Relaxed structures from a DFT study of the etch step (*Si)2(*SiF)SiF + F(g) → (*Si)2SiF2 + *SiF (F• breaking the Si-Si dimer bond; doped with As; As in place of a subsurface Si, two bonds from the site) on Si(100)-(2×1), with one F on each dimer atom

They can include metastable forms and reference structures, such as a clean host or a free molecule. Learned potentials proposed many of the starting structures, and made any amorphous part.

A slab (AsF8H16Si55), relaxed in r2SCAN+rVV10 with the first 32 atoms held:
80
Lattice="10.8715 0 0 0 10.8715 0 0 0 22.5" pbc="T T F"
H 0.806 0.806 6.004
H 6.24 0.804 6
H 1.912 1.912 6.004
H 7.35 1.914 6
H 3.523 3.523 6.004
H 8.957 3.522 6
H 4.63 4.63 6.004
H 10.068 4.632 6
H 0.804 6.24 6
H 6.241 6.241 6.004
H 1.914 7.35 6
H 7.348 7.348 6.004
H 3.522 8.957 6
H 8.959 8.959 6.004
H 4.632 10.068 6
H 10.066 10.066 6.004
Si 0 0 6.927
Si 5.436 0 6.927
Si 2.718 2.718 6.927
Si 8.154 2.718 6.927
Si 0 5.436 6.927
Si 5.436 5.436 6.927
Si 2.718 8.154 6.927
Si 8.154 8.154 6.927
Si 4.077 1.359 8.286
Si 9.513 1.359 8.286
Si 1.359 4.077 8.286
Si 6.795 4.077 8.286
Si 4.077 6.795 8.286
Si 9.513 6.795 8.286
Si 1.359 9.513 8.286
Si 6.795 9.513 8.286
Si 8.139 0.016 9.642
Si 5.463 2.691 9.639
Si 10.855 2.733 9.642
Si 8.18 5.409 9.638
Si 2.691 5.463 9.638
Si 0.016 8.139 9.642
Si 5.409 8.18 9.638
Si 2.733 10.855 9.642
Si 1.35 1.35 10.938
Si 4.018 4.018 10.906
Si 6.854 6.854 10.906
Si 9.521 9.521 10.937
Si 6.796 1.353 11.064
Si 9.519 4.076 11.064
Si 1.353 6.796 11.064
Si 4.076 9.519 11.064
As 5.436 5.436 12.201
Si 0 0 12.256
Si 2.7 2.7 12.268
Si 8.172 8.172 12.268
Si 8.157 2.714 12.437
Si 2.714 8.157 12.437
Si 5.436 0 12.451
Si 0 5.436 12.451
Si 9.567 1.304 13.724
Si 4.014 1.405 13.714
Si 1.405 4.014 13.715
Si 6.749 4.123 13.725
Si 4.123 6.748 13.725
Si 9.467 6.857 13.714
Si 6.857 9.467 13.714
Si 1.304 9.567 13.725
Si 2.209 0.503 14.91
Si 0.503 2.209 14.91
Si 4.914 3.215 14.883
Si 3.216 4.913 14.883
Si 7.656 5.958 14.883
Si 5.958 7.656 14.883
Si 10.369 8.662 14.91
Si 8.662 10.369 14.91
F 2.611 0.116 16.412
F 0.116 2.61 16.412
F 5.361 2.84 16.374
F 2.84 5.36 16.375
F 8.031 5.511 16.374
F 5.511 8.031 16.374
F 10.755 8.261 16.412
F 8.26 10.756 16.412

A slab (AsF8H16Si55), relaxed in r2SCAN+rVV10 with the first 32 atoms held:
80
Lattice="10.8715 0 0 0 10.8715 0 0 0 25" pbc="T T F"
H 0.806 0.806 6.004
H 6.24 0.804 6
H 1.912 1.912 6.004
H 7.35 1.914 6
H 3.523 3.523 6.004
H 8.957 3.522 6
H 4.63 4.63 6.004
H 10.068 4.632 6
H 0.804 6.24 6
H 6.241 6.241 6.004
H 1.914 7.35 6
H 7.348 7.348 6.004
H 3.522 8.957 6
H 8.959 8.959 6.004
H 4.632 10.068 6
H 10.066 10.066 6.004
Si 0 0 6.927
Si 5.436 0 6.927
Si 2.718 2.718 6.927
Si 8.154 2.718 6.927
Si 0 5.436 6.927
Si 5.436 5.436 6.927
Si 2.718 8.154 6.927
Si 8.154 8.154 6.927
Si 4.077 1.359 8.286
Si 9.513 1.359 8.286
Si 1.359 4.077 8.286
Si 6.795 4.077 8.286
Si 4.077 6.795 8.286
Si 9.513 6.795 8.286
Si 1.359 9.513 8.286
Si 6.795 9.513 8.286
Si 8.138 0.016 9.642
Si 5.463 2.691 9.638
Si 10.855 2.733 9.642
Si 8.18 5.409 9.638
Si 2.691 5.463 9.638
Si 0.016 8.139 9.642
Si 5.409 8.18 9.638
Si 2.733 10.855 9.642
Si 1.35 1.35 10.937
Si 4.017 4.018 10.906
Si 6.854 6.854 10.906
Si 9.521 9.522 10.937
Si 6.796 1.353 11.064
Si 9.518 4.076 11.064
Si 1.353 6.796 11.064
Si 4.075 9.518 11.064
As 5.436 5.435 12.201
Si 0 0 12.256
Si 2.699 2.7 12.267
Si 8.172 8.172 12.267
Si 8.157 2.714 12.437
Si 2.713 8.158 12.437
Si 5.435 0 12.45
Si 0 5.436 12.45
Si 9.567 1.304 13.724
Si 4.014 1.405 13.713
Si 1.404 4.014 13.714
Si 6.749 4.123 13.725
Si 4.122 6.749 13.724
Si 9.466 6.858 13.714
Si 6.857 9.467 13.714
Si 1.304 9.567 13.724
Si 2.209 0.503 14.91
Si 0.502 2.209 14.91
Si 4.913 3.215 14.882
Si 3.215 4.913 14.882
Si 7.656 5.958 14.882
Si 5.958 7.656 14.882
Si 10.368 8.662 14.91
Si 8.662 10.369 14.91
F 2.611 0.116 16.411
F 0.116 2.61 16.412
F 5.36 2.839 16.373
F 2.84 5.359 16.374
F 8.032 5.512 16.374
F 5.511 8.032 16.373
F 10.754 8.261 16.412
F 8.26 10.756 16.411

A slab (AsF9H16Si55), relaxed in r2SCAN+rVV10 with the first 32 atoms held:
81
Lattice="10.8715 0 0 0 10.8715 0 0 0 25" pbc="T T F"
H 0.806 0.806 6.004
H 6.24 0.804 6
H 1.912 1.912 6.004
H 7.35 1.914 6
H 3.523 3.523 6.004
H 8.957 3.522 6
H 4.63 4.63 6.004
H 10.068 4.632 6
H 0.804 6.24 6
H 6.241 6.241 6.004
H 1.914 7.35 6
H 7.348 7.348 6.004
H 3.522 8.957 6
H 8.959 8.959 6.004
H 4.632 10.068 6
H 10.066 10.066 6.004
Si 0 0 6.927
Si 5.436 0 6.927
Si 2.718 2.718 6.927
Si 8.154 2.718 6.927
Si 0 5.436 6.927
Si 5.436 5.436 6.927
Si 2.718 8.154 6.927
Si 8.154 8.154 6.927
Si 4.077 1.359 8.286
Si 9.513 1.359 8.286
Si 1.359 4.077 8.286
Si 6.795 4.077 8.286
Si 4.077 6.795 8.286
Si 9.513 6.795 8.286
Si 1.359 9.513 8.286
Si 6.795 9.513 8.286
Si 8.133 0.018 9.643
Si 5.463 2.69 9.639
Si 10.862 2.733 9.645
Si 8.187 5.399 9.64
Si 2.686 5.472 9.644
Si 0.021 8.129 9.643
Si 5.399 8.187 9.641
Si 2.737 10.855 9.649
Si 4.034 4.039 10.904
Si 6.828 6.825 10.89
Si 9.514 9.509 10.926
Si 1.371 1.369 10.95
Si 6.784 1.347 11.069
Si 9.537 4.079 11.072
Si 1.361 6.809 11.085
Si 4.065 9.514 11.082
As 5.411 5.454 12.239
Si 2.706 2.736 12.321
Si 8.151 8.162 12.275
Si 0.007 10.86 12.261
Si 8.161 2.71 12.425
Si 5.418 0.003 12.472
Si 0.017 5.438 12.476
Si 2.752 8.125 12.484
Si 9.54 1.275 13.712
Si 6.77 4.129 13.711
Si 9.472 6.862 13.729
Si 6.813 9.439 13.735
Si 1.327 9.568 13.737
Si 4.032 1.43 13.764
Si 1.396 4.035 13.789
Si 4.007 6.597 13.828
Si 0.442 2.208 14.928
Si 7.644 5.969 14.901
Si 5.867 7.615 14.882
Si 10.374 8.674 14.931
Si 8.627 10.353 14.922
Si 2.195 0.528 14.953
Si 4.996 3.219 14.965
Si 3.087 4.661 15.337
F 10.819 2.568 16.403
F 5.604 2.723 16.361
F 2.637 3.491 16.424
F 7.992 5.532 16.4
F 2.918 5.879 16.376
F 5.507 7.999 16.394
F 10.737 8.279 16.437
F 8.249 10.755 16.423
F 2.574 0.12 16.45

A slab (AsF9H16Si55), relaxed in r2SCAN+rVV10 with the first 32 atoms held:
81
Lattice="10.8715 0 0 0 10.8715 0 0 0 25" pbc="T T F"
H 0.806 0.806 6.004
H 6.24 0.804 6
H 1.912 1.912 6.004
H 7.35 1.914 6
H 3.523 3.523 6.004
H 8.958 3.522 6
H 4.63 4.63 6.004
H 10.068 4.632 6
H 0.804 6.24 6
H 6.241 6.241 6.004
H 7.348 7.348 6.004
H 1.914 7.35 6
H 3.522 8.958 6
H 8.959 8.959 6.004
H 4.632 10.068 6
H 10.066 10.066 6.004
Si 0 0 6.927
Si 5.436 0 6.927
Si 2.718 2.718 6.927
Si 8.154 2.718 6.927
Si 0 5.436 6.927
Si 5.436 5.436 6.927
Si 2.718 8.154 6.927
Si 8.154 8.154 6.927
Si 4.077 1.359 8.286
Si 9.513 1.359 8.286
Si 1.359 4.077 8.286
Si 6.795 4.077 8.286
Si 4.077 6.795 8.286
Si 9.513 6.795 8.286
Si 1.359 9.513 8.286
Si 6.795 9.513 8.286
Si 8.136 0.017 9.647
Si 5.476 2.684 9.649
Si 10.863 2.731 9.648
Si 8.171 5.408 9.637
Si 2.695 5.464 9.646
Si 0.017 8.135 9.644
Si 5.403 8.177 9.633
Si 2.727 10.87 9.638
Si 4.048 4.04 10.913
Si 6.81 6.82 10.91
Si 9.516 9.512 10.941
Si 1.386 1.383 10.965
Si 9.503 4.067 11.05
Si 4.074 9.53 11.035
Si 6.801 1.34 11.089
Si 1.348 6.79 11.072
Si 0.017 0.002 12.27
Si 2.776 2.706 12.343
As 5.456 5.387 12.292
Si 8.154 8.149 12.285
Si 10.846 5.422 12.442
Si 2.716 8.184 12.416
Si 8.157 2.728 12.457
Si 5.406 10.859 12.455
Si 9.569 1.307 13.729
Si 1.375 4.002 13.711
Si 4.136 6.8 13.701
Si 9.457 6.833 13.744
Si 6.847 9.478 13.731
Si 1.317 9.569 13.746
Si 4.126 1.437 13.81
Si 6.71 3.974 13.866
Si 2.272 0.502 14.938
Si 0.516 2.185 14.945
Si 7.645 5.885 14.923
Si 5.974 7.647 14.921
Si 10.36 8.664 14.939
Si 8.654 10.383 14.928
Si 2.696 5.45 14.98
Si 5.916 2.194 15.221
F 1.715 6.506 15.671
F 3.472 4.71 16.143
F 2.613 0.083 16.446
F 0.128 2.59 16.444
F 8.035 5.536 16.436
F 5.524 7.996 16.416
F 10.679 8.332 16.469
F 8.324 10.702 16.461
F 5.295 2.762 16.592

A slab (AsF9H16Si55), relaxed in r2SCAN+rVV10 with the first 32 atoms held:
81
Lattice="10.8715 0 0 0 10.8715 0 0 0 25" pbc="T T F"
H 0.806 0.806 6.004
H 6.24 0.804 6
H 1.912 1.912 6.004
H 7.35 1.914 6
H 3.523 3.523 6.004
H 8.957 3.522 6
H 4.63 4.63 6.004
H 10.068 4.632 6
H 0.804 6.24 6
H 6.241 6.241 6.004
H 1.914 7.35 6
H 7.348 7.348 6.004
H 3.522 8.957 6
H 8.959 8.959 6.004
H 4.632 10.068 6
H 10.066 10.066 6.004
Si 0 0 6.927
Si 5.436 0 6.927
Si 2.718 2.718 6.927
Si 8.154 2.718 6.927
Si 0 5.436 6.927
Si 5.436 5.436 6.927
Si 2.718 8.154 6.927
Si 8.154 8.154 6.927
Si 4.077 1.359 8.286
Si 9.513 1.359 8.286
Si 1.359 4.077 8.286
Si 6.795 4.077 8.286
Si 4.077 6.795 8.286
Si 9.513 6.795 8.286
Si 1.359 9.513 8.286
Si 6.795 9.513 8.286
Si 8.129 0.021 9.643
Si 5.472 2.686 9.644
Si 10.855 2.737 9.649
Si 8.187 5.399 9.641
Si 2.69 5.463 9.64
Si 0.018 8.133 9.643
Si 5.399 8.187 9.64
Si 2.733 10.862 9.645
Si 4.039 4.034 10.904
Si 6.826 6.828 10.89
Si 9.509 9.514 10.926
Si 1.369 1.371 10.95
Si 6.809 1.361 11.085
Si 9.514 4.065 11.082
Si 1.347 6.784 11.069
Si 4.079 9.536 11.072
As 5.455 5.411 12.239
Si 10.86 0.007 12.261
Si 2.737 2.706 12.321
Si 8.162 8.151 12.275
Si 2.71 8.161 12.425
Si 5.437 0.017 12.476
Si 8.125 2.752 12.483
Si 0.003 5.418 12.471
Si 9.568 1.327 13.737
Si 4.128 6.769 13.711
Si 9.439 6.813 13.735
Si 1.275 9.54 13.712
Si 6.861 9.472 13.729
Si 4.035 1.395 13.79
Si 1.43 4.031 13.763
Si 6.598 4.007 13.827
Si 2.207 0.443 14.928
Si 7.615 5.867 14.882
Si 5.969 7.644 14.901
Si 10.353 8.627 14.922
Si 8.673 10.374 14.931
Si 0.527 2.195 14.953
Si 3.219 4.994 14.966
Si 4.662 3.086 15.338
F 0.119 2.575 16.45
F 3.495 2.635 16.427
F 5.882 2.918 16.375
F 8 5.507 16.394
F 2.722 5.602 16.361
F 5.531 7.991 16.4
F 10.754 8.249 16.424
F 8.279 10.738 16.437
F 2.568 10.82 16.404

A slab (AsF9H16Si55, net moment 1 μB), relaxed in r2SCAN+rVV10 with the first 32 atoms held:
81
Lattice="10.8715 0 0 0 10.8715 0 0 0 25" pbc="T T F"
H 0.806 0.806 6.004
H 6.24 0.804 6
H 1.912 1.912 6.004
H 7.35 1.914 6
H 3.523 3.523 6.004
H 8.957 3.522 6
H 4.63 4.63 6.004
H 10.068 4.632 6
H 0.804 6.24 6
H 6.241 6.241 6.004
H 1.914 7.35 6
H 7.348 7.348 6.004
H 3.522 8.957 6
H 8.959 8.959 6.004
H 4.632 10.068 6
H 10.066 10.066 6.004
Si 0 0 6.927
Si 5.436 0 6.927
Si 2.718 2.718 6.927
Si 8.154 2.718 6.927
Si 0 5.436 6.927
Si 5.436 5.436 6.927
Si 2.718 8.154 6.927
Si 8.154 8.154 6.927
Si 4.077 1.359 8.286
Si 9.513 1.359 8.286
Si 1.359 4.077 8.286
Si 6.795 4.077 8.286
Si 4.077 6.795 8.286
Si 9.513 6.795 8.286
Si 1.359 9.513 8.286
Si 6.795 9.513 8.286
Si 8.136 0.017 9.645
Si 5.461 2.695 9.643
Si 10.86 2.731 9.636
Si 8.177 5.409 9.628
Si 2.694 5.461 9.643
Si 0.017 8.136 9.646
Si 5.41 8.177 9.628
Si 2.731 10.86 9.636
Si 1.365 1.365 10.939
Si 4.028 4.029 10.924
Si 6.848 6.848 10.889
Si 9.519 9.52 10.941
Si 9.51 4.068 11.043
Si 4.067 9.51 11.043
Si 6.787 1.352 11.072
Si 1.352 6.787 11.072
As 5.442 5.443 12.245
Si 0.007 0.008 12.252
Si 2.709 2.71 12.294
Si 8.162 8.162 12.263
Si 8.159 2.712 12.434
Si 10.85 5.427 12.444
Si 2.712 8.158 12.435
Si 5.427 10.85 12.443
Si 3.976 1.347 13.716
Si 9.563 1.296 13.721
Si 1.346 3.977 13.717
Si 6.787 4.133 13.743
Si 4.13 6.787 13.746
Si 9.454 6.85 13.716
Si 6.849 9.454 13.716
Si 1.296 9.563 13.721
Si 2.178 0.479 14.943
Si 0.479 2.178 14.943
Si 5.221 2.888 14.894
Si 2.885 5.223 14.896
Si 7.659 5.969 14.921
Si 5.967 7.66 14.921
Si 10.363 8.655 14.907
Si 8.654 10.363 14.908
F 4.042 4.033 15.646
F 5.771 2.384 16.294
F 2.395 5.754 16.309
F 2.607 0.078 16.434
F 0.078 2.605 16.435
F 8.052 5.515 16.407
F 5.515 8.054 16.408
F 10.751 8.257 16.411
F 8.257 10.751 16.411

A slab (AsF9H16Si55), relaxed in r2SCAN+rVV10 with the first 32 atoms held:
81
Lattice="10.8715 0 0 0 10.8715 0 0 0 25" pbc="T T F"
H 0.806 0.806 6.004
H 6.24 0.804 6
H 1.912 1.912 6.004
H 7.35 1.914 6
H 3.523 3.523 6.004
H 8.957 3.522 6
H 4.63 4.63 6.004
H 10.068 4.632 6
H 0.804 6.24 6
H 6.241 6.241 6.004
H 1.914 7.35 6
H 7.348 7.348 6.004
H 3.522 8.957 6
H 8.959 8.959 6.004
H 4.632 10.068 6
H 10.066 10.066 6.004
Si 0 0 6.927
Si 5.436 0 6.927
Si 2.718 2.718 6.927
Si 8.154 2.718 6.927
Si 0 5.436 6.927
Si 5.436 5.436 6.927
Si 2.718 8.154 6.927
Si 8.154 8.154 6.927
Si 4.077 1.359 8.286
Si 9.513 1.359 8.286
Si 1.359 4.077 8.286
Si 6.795 4.077 8.286
Si 4.077 6.795 8.286
Si 9.513 6.795 8.286
Si 1.359 9.513 8.286
Si 6.795 9.513 8.286
Si 8.135 0.017 9.647
Si 5.471 2.688 9.644
Si 10.853 2.737 9.644
Si 8.179 5.402 9.636
Si 2.688 5.471 9.644
Si 0.024 8.129 9.648
Si 5.398 8.187 9.641
Si 2.734 10.86 9.64
Si 1.365 1.366 10.938
Si 4.034 4.034 10.903
Si 6.828 6.83 10.897
Si 9.517 9.509 10.935
Si 6.796 1.349 11.082
Si 9.515 4.078 11.067
Si 1.353 6.791 11.088
Si 4.074 9.533 11.067
As 5.438 5.427 12.246
Si 2.722 2.702 12.302
Si 8.167 8.148 12.286
Si 0.011 10.865 12.269
Si 2.736 8.162 12.447
Si 5.423 0.01 12.478
Si 8.152 2.726 12.454
Si 0 5.409 12.47
Si 9.569 1.305 13.727
Si 1.415 4.009 13.745
Si 9.481 6.838 13.743
Si 6.858 9.473 13.727
Si 1.32 9.559 13.743
Si 4.054 1.443 13.778
Si 6.713 4.081 13.78
Si 4.129 6.756 13.754
Si 2.23 0.504 14.935
Si 0.502 2.204 14.936
Si 7.659 5.931 14.916
Si 5.968 7.661 14.917
Si 10.385 8.651 14.948
Si 8.673 10.366 14.925
Si 4.767 3.372 14.967
Si 2.873 5.267 15.094
F 1.752 6.477 15.347
F 2.603 0.107 16.439
F 0.1 2.591 16.435
F 5.27 2.95 16.433
F 8.018 5.517 16.418
F 5.539 8.021 16.415
F 8.275 10.751 16.426
F 10.7 8.321 16.475
F 3.127 5.013 16.659
